First-principles data

When the reaction Ru(PhEt)(Et-chd) → Ru(PhEt)* + Et-chd* (Ru(PhEt)(Et-chd) = (1-ethyl-1,4-cyclohexadiene)(ethylbenzene)ruthenium) at a full inhibitor layer of ethanol (bound by EtOH → C2H5O* + ½ H2; 6.7 per nm²) on bare TiN(100) (1.78 nm² cell) is calculated with optB88-vdW//r2SCAN+rVV10 (remark: not checked against measurements; a surface atom is drawn up, over an unknown barrier; from a constrained structure, not a true saddle), the ETS − E(separated reactants) is 5.99 eV and the increase in TS energy caused by the inhibitor, relative to the uninhibited surface, each at its best site is 6.01 eV.
We ran DFT-r2SCAN on hydrogen interstitial in melt-quenched amorphous InGaZnO₄ (3 K/ps) (remark: a learned potential made the glass; not checked against measurements; the RPA puts such levels lower in energy; some of its traps are shallow in r2SCAN, and may ionise in a larger cell) and found that its site-to-site variation (standard deviation) of the +1/-1 defect level is 0.17 eV and its SD of the (+1/-1) CTL over sites, with any downhill hop taken in both charge states is 0.17 eV.
We ran ωB97M-V//PBE0-D3(BJ) on the gas-phase reaction [Pb(OEt)2]2 → 2 Pb(OEt)2 (remark: not checked against measurements) and found that its ΔH_diss at 298 K is 179.8 kJ/mol, its ΔG_rxn at 298 K and 1 bar is 120 kJ/mol, its ΔG_rxn at 500 K and 1 bar is 79 kJ/mol and its ΔG_rxn at 700 K and 1 bar is 38 kJ/mol.
When Si₀.₅Ge₀.₅(100)-(2×1) with Cl-capped dimers (one Cl per dimer atom) and adsorbed TiCl₄ (undissociated, 0.82 molecules/nm²) is calculated with HSE06-D3//r2SCAN+rVV10 (remark: not checked against measurements; one random arrangement of the alloy), the adsorbate binding energy Eb (more negative = stronger binding) is -0.41 eV.
When the surface reaction cyclo[CH₂CH₂CH₂CH₂CH₂CH₂CH₂CH₂](ads) → cyclo[CH₂CH₂CH₂CH₂CH₂CH₂CH₂CH](ads) + H(ads) on Ir(211) is calculated with r2SCAN+rVV10//rev-vdW-DF2 (remark: the same calculation in rev-vdW-DF2 missed its lab check), the reaction barrier measured from the adsorbed reactant is 0.30 eV and the Ea,app (from the gas-phase reactant) is -0.98 eV.
We ran DFT-r2SCAN on P replacing Si at the coincidence-lattice interface between Ru(0001) and Si-terminated CoSi₂(111) (most stable site, one solute atom per 0.86 nm², matched at 7:13 surface cells, rotated by 5.2°, Ru strained by 2% and 2%) (remark: an idealized interface, with no sites tried inside the Ru) and found that its smallest P-Co spacing around the P solute is 2.26 angstrom, its smallest P-Ru spacing around the P solute is 2.35 angstrom, its smallest P-Si spacing around the P solute is 2.89 angstrom, its Bader charge of the phosphorus solute is -0.26 e and its P solute Voronoi volume is 12.7 Å3.
We ran DFT-r2SCAN on the Σ3 (221̄)/(001)[11̄0] asymmetric tilt grain boundary of CsCl-structured RuAl (remark: not checked against measurements) and found that its EGB is 1.312 J/m2 and its ΔV/A is 0.32 angstrom.
We ran DFT-r2SCAN on an In atom (bonded to 5 O; 3.48 Å from the defect) at interstitial H (charge -1; as H on metal; nearest metals Ga at 1.6 Å, In at 2.5 Å, In at 2.7 Å, Ga at 3.2 Å and Ga at 3.3 Å) in a-In–Ga–Zn–O with cation ratio In:Ga:Zn = 3:2:1 (remark: such values missed their lab check, which had only other elements; a learned potential made the glass; usually not the lowest form at this charge; includes a lasting rearrangement of the glass) and found that its ¹¹⁵In quadrupole coupling C_Q (eQV_zz/h) is -190 MHz and its asymmetry parameter η of the electric field gradient tensor is 0.81.